{"compound": "[MoCl(H2O)5]²⁺ complex in water", "system": "octahedral structure, 2S + 1 = 4", "method": "B3LYP-D4/C-PCM with no outer waters", "Mo–Cl bond length [Å]": 2.390, "r_min(Mo–O_water) [Å]": 2.149, "maximum Mo–O(water) bond length [Å]": 2.174}
{"compound": "aqueous [MoO3Cl2(H2O)]²⁻", "system": "distorted octahedral, singlet", "method": "B3LYP-D4/C-PCM with no outer waters", "Mo–Cl bond length [Å]": 2.661, "shortest bond length from Mo to oxo [Å]": 1.735, "longest bond length from Mo to oxo [Å]": 1.742, "Mo–Ow bond distance [Å]": 2.428}